First-principles data

LAK on r2SCAN geometries gives an O atom (bonded to 2 In and 1 Ga; 2.86 Å from the defect) at an O vacancy (charge +2; the missing O was bonded to 3 In; nearest metals In at 2.5 Å, In at 2.6 Å, In at 2.9 Å, Ga at 3.1 Å and In at 3.2 Å) in amorphous In-Ga-O with In:Ga = 3:1 (remark: such values missed their lab check; a learned potential made the glass; includes a lasting rearrangement of the glass) a ¹⁷O quadrupole coupling constant (C_Q) of 5.97 MHz.
optB86b-vdW on r2SCAN geometries gives Na solute in cubic ZrC [Fm3̄m, #225] (chemical potentials bounded by the elemental phases or spontaneous vacancy formation, competing compounds not considered) (remark: not checked against measurements) an equilibrium interstitial diffusion activation energy Q in the Zr-rich limit, measured from its lowest-energy site of 2.72 eV and an equilibrium interstitial diffusion activation energy Q in the C-rich limit, measured from its lowest-energy site of 3.91 eV.
r2SCAN+rVV10 gives NaCl-type Al₀.₆₇Sc₀.₃₃N with 4.17% Ca and 4.17% Ti substitution on the cation sublattice (zero external stress, random alloy modelled by one Al₂₈Sc₁₆Ti₂Ca₂N₄₈ SQS) (remark: not checked against measurements) a cell parameter a of 4.258 Å.
RPBE on r2SCAN geometries predicts that Ta solute in cubic Ni₃Si [Pm3̄m, #221] (chemical potentials bounded by the elemental phases or spontaneous vacancy formation, competing compounds not considered) (remark: not checked against measurements; a lower, disordered structure isn't counted; this route is in doubt) has an equilibrium interstitial diffusion activation energy Q in the Ni-rich limit, measured from its lowest-energy site of 6.42 eV and an equilibrium interstitial diffusion activation energy Q in the Si-rich limit, measured from its lowest-energy site of 5.00 eV.
rev-vdW-DF2 predicts that an ordered monolayer of the thiol C11H24OS (R-SH → RS* + ½ H2, R = 11-hydroxyundecyl) on bare Al(111) surface (packing density 4.84 molecules/nm², 1 per supercell) (remark: this kind of calculation missed its lab check; such changes were mostly too negative; a thicker slab binds a little more weakly) has a work function change upon coating of -0.71 eV.
rev-vdW-DF2 gives the ligand-dissociation step Rh(cyclo[C(CH₂)CHCHCHCH])* ⟶ Rh* + cyclo[C(CH₂)CHCHCHCH]* at the Rh(100) surface (remark: this method missed its lab check; an adsorbate's ring lies on the surface, and has nearly left its metal) a transition-state energy relative to the adsorbed reactant of 0.69 eV.
r2SCAN+rVV10 on r2SCAN geometries gives cleavage along the (001) plane of tetragonal NbP [I4₁md, #109] (NbAs-type lattice, fracture surfaces ending in Nb and P respectively, their top layers 1.91 Å apart in the bulk) (remark: not checked against measurements; r2SCAN probably overstates the clean faces' magnetism) an ideal work of separation W_sep to create two unrelaxed surfaces of 5.34 J/m² and a σ_max of the rigid traction–separation curve (estimated at the r²SCAN peak position) of 34.4 GPa.
LAK on r2SCAN geometries gives β-Ga2O3 (C2/m) with S on 1.11% of the O sites (6.3×10²⁰ cm⁻³) (periodic array of neutral dopants, site beside 3 Ga (1 of them tetrahedral), at the undoped r2SCAN lattice, no spin-orbit coupling) (remark: not checked against measurements) a host-band free-carrier count per dopant of 0.00.
r2SCAN+rVV10 gives the reaction FeCl2(CO)* → FeCl2(CO)(g) at the added Fe atom (originally bonded to 4 Fe) on Fe(110) carrying one adatom (surface area of 1.44 nm² per cell) (remark: not checked against measurements; a ligand lies nearer to the terrace than to the adatom; a state may be metastable) a desorption energy of the etching product of 5.17 eV.
HSE06-D3(BJ)//r2SCAN+rVV10 gives the reaction O-Zr(C5H5)(NMe2)2* + OH → O-Zr(C5H5)(NMe2)(NMeCH2)* + H2O (hydrogen abstraction by a radical; following O-H* + ZrCp(NMe2)3 → O-Zr(C5H5)(NMe2)2* + HNMe2; the grafted Zr is bonded to one O of the surface) on (101)-oriented alpha-cristobalite SiO₂ with a silanol number of 4.9 OH/nm2 (all single silanols) (in-plane supercell area of 1.63 nm²) (remark: not checked against measurements) a reaction energy with reactants and products at infinite separation of -1.24 eV.
HISS gives a Si vacancy near the SiO₂ interface with fully relaxed (001)-oriented Si₀.₂₅Ge₀.₇₅ (1.0 Å into the Si0.25Ge0.75 from interface 1, at a site bonded to 1 Ge + 1 O + 2 Si) (remark: one site in one model; shallow levels aren't counted; a nearby site is lower; a lower state of another sort isn't counted; includes a wider rearrangement of the stack; its rebonding leaves an atom further out short of a bond) an equilibrium charge state with EF = E_VBM of Si₀.₂₅Ge₀.₇₅ of 0.00 e and a stable charge state at the CBM of Si₀.₂₅Ge₀.₇₅ of -2 e.
HSE06 + one-dimensional multiphonon theory predicts that a N–vacancy defect pair (N_C–V_Si) in 4H-SiC [P6₃mc, #186] (hk pair with h on the C sublattice and k on the Si sublattice, net magnetic moment 1 μB when the charge is 0 and 2 μB when it is -1) (remark: may be a broken-symmetry spin state; other routes probably dominate; depends on where the coupling is taken; such values missed their lab check badly, and real capture can be far faster) has a direct MPE hole capture cross section at 300 K (initial charge -1) of 2.6e-21 cm², a direct MPE hole capture cross section at 150 K (initial charge -1) of 2.8e-21 cm², a direct MPE hole capture cross section at 450 K (initial charge -1) of 4.7e-21 cm², a Cp (300 K, direct multiphonon capture, defect charge q = -1 before capture) of 2.4e-14 cm³/s and a local Arrhenius activation energy of the cross-section for capturing a hole at charge -1, near 300 K of 0.02 eV.
HISS gives interstitial O near the interface of amorphous HfO2 on amorphous InGaZnO4 (3.8 Å into the amorphous HfO2 from interface 1, bonded to 3 Hf at charge +2, bonded to 1 Ga + 2 Hf + 1 In at charge -2) (remark: one site in one model; the defect moves or rebonds away from this site; not converged with the cell's size; the same calculation in HSE06 missed its lab check) an effective U for charge state +1 of -0.68 eV.
r2SCAN+rVV10//rev-vdW-DF2 predicts that decomposition of adsorbed SiH₃SiH to adsorbed SiH₃ and adsorbed SiH on Co/Si-terminated CoSi₂(110) (remark: the same calculation in rev-vdW-DF2 missed its lab check; the barrier may be far too high, as the path may not begin at the reactant's lowest pose) has a transition-state energy relative to the adsorbed reactant of 1.16 eV.
r2SCAN ΔSCF on r2SCAN+rVV10 geometries gives an N atom (bonded to 2 C and Zr) of intact adsorbed Zr(NMe2)4 on clean W(110) surface (surface coverage 0.88 nm⁻²) (remark: its lab check passed, but had no case like this; at best metastable, as a reacted form is lower; the hole is probably overscreened in this small cell; a charge-transfer final state, so the main line may lie higher) a binding energy of the N 1s photoemission line (zero at the Fermi level, calibrated using one measured line) of 398.17 eV.
DFT-r2SCAN predicts that a B–Si defect pair (B_Si–Si_Hf) in hafnon (HfSiO₄) (charge -1, Cs symmetry, local vibrational mode: the highest of 3, mostly of atoms other than the defect's B, in a phonon gap) (remark: its lab check passed, but had no case like this) has a change in harmonic wavenumber when the defect's boron-11 atom is replaced by boron-10 of 3.3 cm-1 and a Δω_harm (¹⁶O → ¹⁸O at an O site 1.57 Å from the defect B) of -29.4 cm-1.
LAK on r2SCAN geometries gives an O atom (bonded to 1 Ga and 3 Zn; 3.16 Å from the defect) at an O vacancy holding one H (charge -1; as H on metal; the missing O was bonded to 1 Ga and 3 Zn; nearest metals Ga at 1.6 Å, Zn at 1.7 Å, Zn at 2.1 Å, Zn at 2.2 Å and Zn at 3.0 Å) in amorphous Ga-Zn-O with Ga:Zn = 1:5 (remark: such values missed their lab check; a learned potential made the glass; it may ionize in a larger cell; metals trap two of the electrons, and in HSE06 such forms are almost never as stable as charge +1) a ¹⁷O quadrupole coupling constant (C_Q) of -2.20 MHz.
PW6B95-D3(BJ)//ωB97X-D3(BJ) predicts that the gas-phase oxidative addition RhCp(CO) + HBr → RhHCpBr(CO) (remark: the same calculation in ωB97M-V missed its lab check on transition metals' reaction enthalpies) has an enthalpy change of the reaction at 298 K of -177.2 kJ/mol.
ωB97X-D3(BJ) predicts that the transition state of the gas-phase protolysis Mo(CH3O)2Cl3 + CH3OH → Mo(CH3O)3Cl2 + HCl (doublet path) has a H···Cl separation in the nascent bond of 1.35 Å and a Mayer bond order of the developing hydrogen–chlorine bond of 0.80.
r2SCAN with HSE06 band edges gives F in an interstitial position in ferroelectric NbLiO₃ [R3c, #161] (at the chemical-potential limit giving the lowest formation energy, Δμ(F) = -3.11 eV (elemental reference)) (remark: a lower state may be missing; the guest may have taken a host atom's site; not checked against measurements) a formation energy in the +3 charge state with the Fermi level at the valence band maximum of -2.47 eV, a formation energy in the +2 charge state with the Fermi level at the valence band maximum of -1.18 eV and a formation energy in the +1 charge state with the Fermi level at the valence band maximum of 0.36 eV.
HSE06 ΔSCF gives a Hf atom (bonded to 4 O at 2.07 to 2.12 Å and 3 N at 2.42 to 2.61 Å; 2.6 Å from the defect's centre; 0.8 Å into the amorphous HfO2 from the interface at the N face (000-1) of GaN) at an N dangling bond (backed by three Ga) (charge -1; 0.9 Å into the GaN from the interface at the N face (000-1) of GaN) in a stack of GaN(0001)–HfO₂ interface structure (remark: atoms' shifts narrowly missed their lab check; one small model of the interface; the frozen core made Hf's shifts 21% too large in test molecules) a Hf 4f core-level shift with respect to the mean binding energy in the interior of a-HfO₂ without the defect of -0.01 eV.
DFT-r2SCAN gives an O atom (bonded to 3 In; 2.77 Å from the defect) at an O vacancy (charge +2; the missing O was bonded to 2 In, 1 Ga and 1 Zn; nearest metals In at 2.5 Å, Zn at 2.5 Å, In at 2.6 Å, Ga at 3.1 Å and Ga at 3.1 Å) in amorphous In-Ga-Zn-O (In:Ga:Zn = 3:2:1) (remark: such values missed their lab check; a learned potential made the glass) a ¹⁷O quadrupole coupling constant (C_Q) of 5.31 MHz and a quadrupolar asymmetry parameter ηQ of 0.43.
PBEsol on HSE06 geometries predicts that a Hf–Zr defect pair (Hf_Al–Zr_Al) in α-Al₂O₃ (charge -1, spin 1/2, about C1 symmetry, nucleus: Hf with 6 O at 2.06 to 2.21 Å, part of the defect, 2.56 Å from the atom with the most spin) has an integrated spin magnetization in the atom's Voronoi volume of 0.269 electrons.
r2SCAN+rVV10 gives the reaction C=C + HCl → C(Cl)-CH of one molecule with one C=C bond in amorphous carbon hydrogenated to 36 at.% H (model composition C₉₆H₅₄) (typical 1.36 Å C=C double bond, with 3 C on the attacked C and 3 C on the other C at 117° and 117° to it) (remark: the glass is a bond-switching model; the molecule is no longer intact at the start) a zero-point contribution to the precursor-state energy (referenced to the gas-phase molecule and pristine glass) of 0.10 eV.
r2SCAN on HSE06 geometries predicts that a Ge–Hf defect pair (Ge_Al–Hf_Al) in w-AlN (charge -1, spin 1/2, about Cs symmetry, nucleus: Ge with 3 N at 1.99 to 2.00 Å and 1 Hf at 2.59 Å, part of the defect, 2.59 Å from the atom with the most spin) (remark: the isotropic part lacks core polarization) has a ⁷³Ge isotropic HF parameter a of 84.9 MHz and an anisotropic ⁷³Ge hyperfine coupling constant b (A∥ = a + 2b) of -6.40 MHz.
DFT-r2SCAN gives cleavage on the (111) plane of Ir3Ta [Pm-3m] (L12 structure, cut between atomic planes 2.25 Å apart, with Ir and Ta outermost on both sides) (remark: not checked against measurements) a relaxed cleavage energy (sum over both faces, 1×1 cell) of 5.86 J/m², an ideal work of separation W_sep to create two unrelaxed surfaces of 6.12 J/m², a maximum traction under rigid separation of 44.9 GPa, an opening displacement at peak traction of 0.51 Å and a rigid W_sep per broken bond of 0.84 eV.
DFT-r2SCAN gives Ir incorporated on the Sn sublattice in rutile SnO₂ [P4₂/mnm, #136] (lowest-energy configuration for each charge state) (remark: the supercell may bias an open shell's anisotropy; not checked against measurements) a minimum principal component of the elastic dipole tensor, charge state +1, Fermi level at the valence band maximum (positive for expansion) of -8.1 eV, a second-largest principal value of the elastic dipole tensor Pij at q = +1 with the Fermi level at the valence band edge (positive sign for expansion) of -5.3 eV and a highest principal component of the elastic dipole tensor, P_max (charge state +1, Fermi level at the valence band maximum, positive for expansion of the host) of -4.0 eV.
RPBE on r2SCAN geometries predicts that Nb diffusion via vacancies in cubic AlIr [Pm3̄m, #221] (Ir-site substitutional–vacancy pair, vacancy also on the Ir site) (remark: the same calculation in r2SCAN missed its lab check; an upper bound) has a Q at fixed vacancy concentration of 4.41 eV.
r2SCAN+rVV10 predicts that initially bare bixbyite Y2O3(111), after adsorbing 3.1 HBr per nm² (1.94 nm² cell) (remark: a rebuilt layer, which a real surface needn't reach; from a provisional projection) has an initial mean ICOHP of intact O–Y backbonds, surface O later bonded to 1 added H of -4.46 eV and a bond-averaged ICOHP for intact back bonds from surface O with 1 added H to neighboring Y, after modification of -2.69 eV.
harmonic transition-state theory on optB88-vdW//rev-vdW-DF2 gives the reaction NH3* → NH2* + H* on Si-terminated NbSi2(10-12) precovered with 5.9 N per nm² (1.53 nm² cell) (remark: the same calculation in rev-vdW-DF2 missed its lab check on clean surfaces' barriers; the layer has a lower arrangement that the search missed; the surface itself rearranges; counts from the reactant's rearranged layer; the top may be too high, as its layer is in a higher form than the reactant's; any barrier to entering the layer is left out) a common logarithm of the reaction probability per surface collision from the gas phase at 300 °C, layer blocking not included of -3.6.
DD-PBE0 on HSE06 geometries gives a Cd–Li defect pair (Cd_Ga–Liᵢ) in wurtzite GaN (charge +1, spin 1/2, about Cs symmetry, nucleus: Ga with 4 N at 1.94 to 1.95 Å, 3.49 Å from the atom with the most spin) a ⁶⁹Ga quadrupole coupling constant of -1.92 MHz and an integrated spin magnetization in the atom's Voronoi volume of -0.002 electrons.
HSE06 on r2SCAN geometries predicts that O on S's site at the perfect screw dislocation in ZnS [F-43m] (Burgers vector 1/2⟨110⟩, line along ⟨110⟩, core structure: shuffle set, in the middle of a six-membered ring, one defect per 15.2 Å of line) (remark: the same calculation in r2SCAN missed its lab check in Si; the core shifts or is rebuilt, so it depends on the defects' spacing) has a segregation energy to the dislocation with EF at VBM + 0.13 eV, sign chosen so that positive means attraction of 1.20 eV and a segregation energy to the dislocation with EF at VBM + 3.19 eV, sign chosen so that positive means attraction of 0.81 eV.